Calculated properties

rev-vdW-DF2 run on AlCp adsorbed on Al/Cu-terminated θ-CuAl2(101) finished: shortest bond from adsorbate Al to surface Cu = 2.53 Å, shortest bond from adsorbate Al to surface Al = 2.86 Å, longest Al-C bond length within the adsorbate = 2.34 Å, longest C-C bond length within the adsorbate = 1.43 Å